Computed values

SrCuO2(O2) (P-1, No. 2)
functional: DFT-r2SCAN
bulk modulus: 61 GPa

MnSbO4 (Cmmm, No. 65)
functional: r2SCAN+U
bulk modulus: 161 GPa